Simulation summary

Within optB88-vdW, a neutral Ag vacancy in Li3Ag (Fm-3m) (32-atom cell) is found to have a density of states N(E) averaged over approximately EF ± 0.4 eV of 0.351 states/eV per atom.
Within GGA-PBEsol, neutral interstitial titanium in HfZrTi2N2 (Cmmm) (24-atom cell) is found to have a density of states N(E) averaged over approximately EF ± 0.4 eV of 0.590 states/eV per atom.